hafnium zirconate (space group Pc, #7), copper atom occupying a hafnium lattice site, polar orthorhombic phase, Hf and Zr in alternate (001) planes, charge -2, spin 1/2, about C1 symmetry, nucleus: O with 1 Cu at 1.99 Å, 1 Hf at 2.08 Å and 1 Zr at 2.09 Å, 1.99 Å from the atom with the most spin, mean of 2 alike; hybrid DFT (HSE06) (remark: the sign means little, as η is near 1); ¹⁷O C$_Q$: -2.51 MHz; quadrupolar asymmetry parameter η$_Q$: 0.94
wurtzite zinc(II) oxide, gold atom occupying a zinc lattice site, charge 0, spin 1/2, about Cs symmetry, nucleus: O with 4 Zn at 1.98 Å, 3.23 Å from the atom with the most spin; r²SCAN on HSE06 geometries; ¹⁷O C$_Q$: -0.49 MHz; atomic spin population (Voronoi partitioning): 0.009 electrons
β-gallia (space group C2/m, #12), chromium atom occupying a gallium lattice site, charge +2, spin 1/2, on the Ga site with 4 O at a mean 1.84 Å, about Cs symmetry, nucleus: O with 1 Cr at 1.67 Å and 2 Ga at 2.14 to 2.15 Å, 1.67 Å from the atom with the most spin; r²SCAN on HSE06 geometries; ¹⁷O C$_Q$: 3.81 MHz; atomic spin population (Voronoi partitioning): 0.005 electrons
low quartz (silicon dioxide), defect pair of a boron atom occupying a silicon lattice site and a carbon atom occupying an oxygen lattice site, charge 0, spin 1/2, about C1 symmetry, nucleus: O with 1 B at 1.36 Å and 1 Si at 1.62 Å, 2.55 Å from the atom with the most spin; r²SCAN on HSE06 geometries; ¹⁷O C$_Q$: -5.07 MHz; atomic spin population (Voronoi partitioning): 0.021 electrons